1. Co1 Hf1 Zr2 in Pnma, #62: DFT-r2SCAN absorption of a small sphere in water (400 to 700 nm) 13 μm²/μm³, absorption of a small sphere in water (700 to 1350 nm) 4.1 μm²/μm³
2. Ir7 Y3 Zn2 in R-3m, #166: DFT-r2SCAN absorption of a small sphere in water (400 to 700 nm) 14 μm²/μm³, absorption of a small sphere in water (700 to 1350 nm) 3.1 μm²/μm³
3. Al1 Ga1 Rh2 in Pmma, #51: DFT-r2SCAN absorption of a small sphere in water (400 to 700 nm) 16 μm²/μm³, absorption of a small sphere in water (700 to 1350 nm) 7.6 μm²/μm³
4. Cu1 Ga2 La1 in Cmcm, #63: DFT-r2SCAN absorption of a small sphere in water (400 to 700 nm) 13 μm²/μm³, absorption of a small sphere in water (700 to 1350 nm) 3.8 μm²/μm³
5. Mn5Si3-type pentamolybdenum trisilicide: DFT-r2SCAN absorption of a small sphere in water (400 to 700 nm) 11 μm²/μm³, absorption of a small sphere in water (700 to 1350 nm) 5.1 μm²/μm³
6. Ca2 Ga4 Ni1 Rh3 in P-4m2, #115: DFT-r2SCAN absorption of a small sphere in water (400 to 700 nm) 22 μm²/μm³, absorption of a small sphere in water (700 to 1350 nm) 4.3 μm²/μm³
7. Pd1 Ru2 Ti3 in P4/mmm, #123: DFT-r2SCAN absorption of a small sphere in water (400 to 700 nm) 8.6 μm²/μm³, absorption of a small sphere in water (700 to 1350 nm) 5.3 μm²/μm³
8. Au3 Cu2 Ge1 in P4/mmm, #123: DFT-r2SCAN absorption of a small sphere in water (400 to 700 nm) 18 μm²/μm³, absorption of a small sphere in water (700 to 1350 nm) 2.4 μm²/μm³
9. Al1 Co1 Cu1 Zr1 in F-43m, #216: DFT-r2SCAN absorption of a small sphere in water (400 to 700 nm) 15 μm²/μm³, absorption of a small sphere in water (700 to 1350 nm) 5.4 μm²/μm³
10. La2YScSb4 in P2/m: r2SCAN+rVV10 absorption of a small sphere in water (400 to 700 nm) 12 μm²/μm³, absorption of a small sphere in water (700 to 1350 nm) 4.8 μm²/μm³
11. Y3Ni2Sn4 in C2/m: DFT-r2SCAN absorption of a small sphere in water (400 to 700 nm) 13 μm²/μm³, absorption of a small sphere in water (700 to 1350 nm) 6.4 μm²/μm³
12. Al3 Ru1 Sc4 in P4/mmm, #123: DFT-r2SCAN absorption of a small sphere in water (400 to 700 nm) 12 μm²/μm³, absorption of a small sphere in water (700 to 1350 nm) 3.2 μm²/μm³
13. As2 La6 P1 Te3 in C2/m, #12: r2SCAN+rVV10 absorption of a small sphere in water (400 to 700 nm) 7.6 μm²/μm³, absorption of a small sphere in water (700 to 1350 nm) 17 μm²/μm³
14. Al2 Sr2 Zn3 in C2/m, #12: DFT-r2SCAN absorption of a small sphere in water (400 to 700 nm) 16 μm²/μm³, absorption of a small sphere in water (700 to 1350 nm) 5.0 μm²/μm³
15. Ni2 Ru1 Y4 in C2/m, #12: DFT-r2SCAN absorption of a small sphere in water (400 to 700 nm) 15 μm²/μm³, absorption of a small sphere in water (700 to 1350 nm) 6.4 μm²/μm³
16. Ba1 P2 Pd4 in P4₂/mnm, #136: DFT-r2SCAN absorption of a small sphere in water (400 to 700 nm) 19 μm²/μm³, absorption of a small sphere in water (700 to 1350 nm) 7.7 μm²/μm³
17. HfSn2 in Fddd: DFT-r2SCAN absorption of a small sphere in water (400 to 700 nm) 11 μm²/μm³, absorption of a small sphere in water (700 to 1350 nm) 5.0 μm²/μm³
18. In1 Na6 Sn2 in R-3m, #166: DFT-r2SCAN absorption of a small sphere in water (400 to 700 nm) 11 μm²/μm³, absorption of a small sphere in water (700 to 1350 nm) 5.4 μm²/μm³
19. Al5 Rh1 in I4/mcm, #140: DFT-r2SCAN absorption of a small sphere in water (400 to 700 nm) 9.8 μm²/μm³, absorption of a small sphere in water (700 to 1350 nm) 3.6 μm²/μm³
20. Ag4 Pd5 Pt1 in P4/mmm, #123: DFT-r2SCAN absorption of a small sphere in water (400 to 700 nm) 21 μm²/μm³, absorption of a small sphere in water (700 to 1350 nm) 4.5 μm²/μm³
21. C6 Ca1 in P6₃/mmc, #194: DFT-r2SCAN absorption of a small sphere in water (400 to 700 nm) 65 μm²/μm³, absorption of a small sphere in water (700 to 1350 nm) 8.8 μm²/μm³
22. Au2 Ga1 Sn1 Sr1 in P4/nmm, #129: DFT-r2SCAN absorption of a small sphere in water (400 to 700 nm) 22 μm²/μm³, absorption of a small sphere in water (700 to 1350 nm) 4.3 μm²/μm³
23. La8NiSn2 in C2/m: DFT-r2SCAN absorption of a small sphere in water (400 to 700 nm) 15 μm²/μm³, absorption of a small sphere in water (700 to 1350 nm) 4.9 μm²/μm³
24. Fe3 Ga1 Rh4 in P4/mmm, #123: DFT-r2SCAN absorption of a small sphere in water (400 to 700 nm) 9.7 μm²/μm³, absorption of a small sphere in water (700 to 1350 nm) 4.0 μm²/μm³
25. Al1 Pd6 Sc5 in Immm, #71: DFT-r2SCAN absorption of a small sphere in water (400 to 700 nm) 30 μm²/μm³, absorption of a small sphere in water (700 to 1350 nm) 5.8 μm²/μm³
26. As2 Ca1 Pd4 in Cmmm, #65: DFT-r2SCAN absorption of a small sphere in water (400 to 700 nm) 21 μm²/μm³, absorption of a small sphere in water (700 to 1350 nm) 6.5 μm²/μm³
27. As1 Bi2 Se1 in R-3m, #166: r2SCAN+rVV10 absorption of a small sphere in water (400 to 700 nm) 5.6 μm²/μm³, absorption of a small sphere in water (700 to 1350 nm) 2.3 μm²/μm³
28. Al1 Mn3 Ru4 in Pmmm, #47: DFT-r2SCAN absorption of a small sphere in water (400 to 700 nm) 10 μm²/μm³, absorption of a small sphere in water (700 to 1350 nm) 4.1 μm²/μm³
29. Ga1 Pt12 Sn3 in P4/mmm, #123: DFT-r2SCAN absorption of a small sphere in water (400 to 700 nm) 9.5 μm²/μm³, absorption of a small sphere in water (700 to 1350 nm) 2.0 μm²/μm³
30. Rh1 Se4 in P2₁/c, #14: r2SCAN+rVV10 absorption of a small sphere in water (400 to 700 nm) 10 μm²/μm³, absorption of a small sphere in water (700 to 1350 nm) 3.9 μm²/μm³
31. C2 W1 Y1 in Pnma, #62: DFT-r2SCAN absorption of a small sphere in water (400 to 700 nm) 14 μm²/μm³, absorption of a small sphere in water (700 to 1350 nm) 6.8 μm²/μm³
32. Mg6Ni2In in Immm: DFT-r2SCAN absorption of a small sphere in water (400 to 700 nm) 13 μm²/μm³, absorption of a small sphere in water (700 to 1350 nm) 4.0 μm²/μm³